r²SCAN on HSE06 geometries run on monoclinic ZrO2 (P21/c), Ga on Zr's site next to Ta on Zr's site, charge -1, spin 1/2, about C1 symmetry, nucleus: Zr with 7 O at 2.06 to 2.33 Å, 3.27 Å from the atom with the most spin (remark: not checked against measurements) finished: e²qQ/h (⁹¹Zr) = 19.5 MHz
r2SCAN meta-GGA run on Pd on Ru's site in amorphous Ru70Ta30, mean over sites (remark: not checked against measurements; a learned potential made the glass) finished: formation energy of the substitutional atom, bulk Pd and Ru references = 0.19 eV
RPBE on r²SCAN geometries run on RhAl (Pm-3m, cubic), In-on-Al substitution (remark: not checked against measurements) finished: In impurity formation energy, referenced to bulk In and bulk Al = 1.99 eV
ωB97X-D3(BJ) run on gas-phase ligand exchange via proton transfer AlH(CH3)2 + (CH3)3CNH2 → Al((CH3)3CNH)(CH3)2 + H2 finished: reaction entropy ΔS_r (298 K, 1 bar) = -60.1 J/(mol K), zero-point vibrational energy contribution to the heat of reaction = -14.5 kJ/mol
DFT-LDA run on perovskite cell of 4 SrTiO3 units with 1 of its titanium atoms replaced by zirconium, (111) film at +2% biaxial strain, space group P1, pseudocubic axes a ≤ b ≤ c (remark: the same calculation in r2SCAN+rVV10 missed its lab check; for one orientation of the dopants; the cell is polar, so this may be a frozen ferroelectric's response; r2SCAN+rVV10 missed a lab check of how strain shifts anatase's soft mode; omits the quantum motion that keeps real SrTiO3 non-polar) finished: soft-mode frequency along the b axis = 94 1/cm, soft-mode fraction of the ionic dielectric tensor component ε_ion,bb = 0.10
r2SCAN meta-GGA run on polar orthorhombic HfO2 (space group 29) with cation-site La at 6.25% and compensating O vacancies on 1.56% of the O sublattice, (001) film at -1% biaxial strain, one quasi-random Hf30La2O63 cell, uniform polarization reversal with oxygen crossing the cation planes, through Pbcm (remark: the same calculation in r2SCAN+rVV10 missed its lab check; real films switch at far lower fields) finished: intrinsic coercive field from max. dE/dP along the path, forward switching = 18.9 MV/cm, ideal coercive field from the steepest point of the switching energy profile, backward = 18.0 MV/cm
ωB97M-V//r²SCAN+rVV10 run on β-Si3N4(0001) surface with 6.0 NH2 and 6.0 NH groups per nm², etch step (*N)2(*NH)SiF + HBr(g) → (*N)2SiBrF···*NH2 (HBr adding across the Si-N back bond (to *NH)), 1.50 nm² cell (remark: not checked against measurements; a proton is already shared or passed in the adsorbed state) finished: initial-state adsorption energy E_ads (negative values indicate binding) = -1.14 eV
r2SCAN meta-GGA run on RuAl (Pm-3m, cubic), (110) cleavage through a layer of substitutional Al on Ru sites, 1.99 Al per nm² or 1 per 4 primitive cells of the plane, neutral cell, cut between atomic planes 2.11 Å apart, with Ru and Al outermost on both sides, with Al on the relaxed surface after cleaving (remark: r2SCAN probably overstates the clean faces' magnetism) finished: Bader charge on Al = 0.73 e, minimum Al-Ru distance = 2.749 angstrom, z(Al) − z(topmost host atom) = 0.07 angstrom, magnetic moment on the Al atom = 0.00 μB
r²SCAN with half a core hole run on amorphous In-Zn oxide (In:Zn = 2:1), O atom (of a hydroxyl; neighbours In at 2.13 Å (which has 5 O), Zn at 2.25 Å (4 O), In at 2.28 Å (6 O); H at 1.018 Å; 1.02 Å from the defect) at interstitial H (charge +1; as a hydroxyl; nearest metals In at 2.5 Å, In at 2.6 Å, Zn at 2.7 Å, In at 2.8 Å and Zn at 2.9 Å), 1 eV broadening, energy scale calibrated to ZnO's measured peak (remark: not checked against measurements; a learned potential made the glass) finished: σ_peak (O K-edge absorption, 1st of 2 peaks) = 0.85 Mb, absolute height of the 2nd of 2 peaks in the oxygen K-edge absorption spectrum = 1.34 Mb
r2SCAN meta-GGA run on amorphous indium gallium oxide with an atomic In:Ga ratio of 1:2, H atom (of a hydroxyl; nearest O at 0.986 and 1.74 Å; its O has Ga at 1.86 Å (which has 4 O), In at 2.26 Å (5 O)) at interstitial H (charge -1; as a hydroxyl; nearest metals Ga at 2.4 Å, In at 2.7 Å, Ga at 2.8 Å, Ga at 3.1 Å and Ga at 3.2 Å) (remark: such values missed their lab check, which had only other elements; a learned potential made the glass; metals trap two of the electrons, and in HSE06 such forms are almost never as stable as charge +1; includes a lasting rearrangement of the glass) finished: NQCC C_Q for ²H = 0.230 MHz, EFG tensor asymmetry = 0.09
ωB97M-V//ωB97X-D3(BJ) run on gas-phase dissociation CoCp(CO)(py) → CoCp(CO) + pyridine, py: pyridine (remark: not checked against measurements; the double hybrid and the other functionals disagree; a ground state's spin is unsure) finished: bond dissociation energy at 0 K = 0.64 eV
HSE06 ΔSCF on r²SCAN+rVV10 geometries run on α-cristobalite SiO2(101) slab with single (Q3) silanols at a coverage of 4.9 nm⁻², O atom (in C3H9O4Si; bonded to 2 O) of the adsorbed product of the step O-SiHMe(OEt)* + O3 → O-SiMe(OEt)(OOOH)* (earlier: SiHMe(OEt)2 binds at O-H and loses OEt as EtOH), coverage 0.61 per nm² (remark: not checked against measurements; the product may have lower forms; less sure, as electrons probably drifted into a level that the hole pulls down) finished: O 1s CLS vs. O bonded to 2 O in gas-phase O3 = -6.19 eV